Within GGA-PBEsol, a Sn substitutional on Sb (Sn_Sb) in BaSrAg2Sb2 (space group P-3m1) (1 out of 8) is found to have a substitutional energy of 0.86 eV. Within r2SCAN+D3(BJ), an As substitutional on S (As_S) (site 6 of 6) in NbSnS3Se (space group P3m1) (1 out of 18) is found to have a substitutional energy of 1.53 eV. Within DFT-LDA, a Si substitutional on Ge (Si_Ge) in germanium disulfide (space group I-42d) (1 out of 16) (remark: doubtful: it includes the strain energy of another functional's geometry) is found to have a substitutional energy of -1.07 eV. Within PET-OMat-S+D3(BJ) (machine-learned potential), a Ba substitutional on La (Ba_La) in Sr2LaTaO6 (space group P2_1/c) (1 out of 4) is found to have a substitutional energy of 3.66 eV. A Ni substitutional on Zn (Ni_Zn) in La2FeZnC (space group P4/mmm) (1 out of 6) was studied in r²SCAN (remark: doubtful: the cells may be in different spin or electronic states, so their differences needn't come from the stated change), where its substitutional energy equals -0.57 eV. Within r²SCAN, a Hg substitutional on Na (Hg_Na) (site 3 of 3) in Na3InCl6 (space group R3) (1 out of 9) is found to have a substitutional energy of 3.96 eV. Within r²SCAN, a Lu substitutional on Ti (Lu_Ti) in rutile (titanium dioxide) (1 out of 8) is found to have a substitutional energy of 1.68 eV. Within GGA-PBEsol, a N substitutional on Se (N_Se) in rock-salt scandium monoselenide (1 out of 16) (remark: doubtful) is found to have a substitutional energy of -0.17 eV. Within r2SCAN+rVV10, Pb substituting for Sn in Ca6Sn2O (space group Fm-3m) (1 in 8) is found to have a substitutional energy of 0.23 eV. Within HSE, a Sc substitutional on Zr (Sc_Zr) in Zr2Pd9Al (space group P4/mmm) (1 out of 4) is found to have a substitutional energy of -0.05 eV. Within GGA-PBEsol, a Rh substitutional on Mo (Rh_Mo) in scheelite-type barium molybdate (1 out of 4) is found to have a substitutional energy of 8.16 eV. A Zn substitutional on Si (Zn_Si) in Mn2Ni3Si (space group P6_3/mmc) (1 out of 6) was studied in GGA-PBEsol, where its substitutional energy equals 1.73 eV. A Ge substitutional on N (Ge_N) (site 2 of 2) in orthorhombic magnesium silicon nitride (1 out of 16) was studied in vdW-DF-cx (remark: doubtful: it includes the strain energy of another functional's geometry), where its substitutional energy equals 7.00 eV. A Lu substitutional on Ba (Lu_Ba) (next to 12 Ba) in Ba3Sr (space group P-6m2) (1 out of 27) was studied in GGA-PBEsol, where its substitutional energy equals 1.03 eV. Within GGA-PBEsol, an As substitutional on O (As_O) in Mg2VO4 (space group Fd-3m) (1 out of 16) is found to have a substitutional energy of 6.35 eV. A Ta substitutional on W (Ta_W) in WMo9 (space group P4/mmm) (1 out of 4) was studied in PET-MAD-S 1.6 (machine-learned potential), where its substitutional energy equals -0.54 eV. A Pt substitutional on Zn (Pt_Zn) (site 1 of 2) in 4H-zinc sulfide (1 out of 16) was studied in GGA-PBEsol (remark: doubtful), where its substitutional energy equals 2.92 eV. Within PET-OMat-S (machine-learned potential), an Ag substitutional on Cu (Ag_Cu) in Pt4Cu2Al9 (space group P-1) (1 out of 4) is found to have a substitutional energy of 0.49 eV. Within PET-MAD-S 1.6 (machine-learned potential), a Ga substitutional on Sn (Ga_Sn) in SrMgAlSn2 (space group I-4m2) (1 out of 10) is found to have a substitutional energy of -0.07 eV. An Al substitutional on Si (Al_Si) in Co3Si2 (space group P-3m1) (1 out of 12) was studied in WC (remark: doubtful: it includes the strain energy of another functional's geometry), where its substitutional energy equals 1.02 eV. A Na substitutional on Ba (Na_Ba) in Ruddlesden-Popper Ba2ZrO4 (space group I4/mmm) (1 out of 10) was studied in SevenNet-l3i5 (machine-learned potential), where its substitutional energy equals 3.33 eV. A Ni substitutional on Cu (Ni_Cu) (site 1 of 2) in Cu3AsS4 (space group Pmn2_1) (1 out of 12) was studied in HSE, where its substitutional energy equals 1.08 eV. A Si substitutional on P (Si_P) in In5P2As3 (space group C2) (1 out of 6) was studied in MS0 (remark: doubtful: it includes the strain energy of another functional's geometry), where its substitutional energy equals 1.90 eV. Within DFT-LDA, a Nb substitutional on Pb (Nb_Pb) in tetragonal lead(II) oxide (1 out of 16) (remark: doubtful: it includes the strain energy of another functional's geometry) is found to have a substitutional energy of -0.67 eV.